DFT results

| Crystal | Space group | Functional | Calculated band gap [eV] |
|---|---|---|---|
| Ni₉O₁₄ | No. 2 | r²SCANh | 1.56 |
| NbAlSb | No. 129 | r²SCAN | 0.00 |
| PbTa₇O₁₉ | No. 3 | HSE | 1.88 |
| Cu₂ZnAl₃PS₅ | No. 81 | HSE | 2.74 |